DFT results

[PBEsol+SOC] Na3Cu2AuC6 (C2/m) (remark: doubtful: it includes the strain energy of another functional's geometry): formation energy = 0.39 eV per atom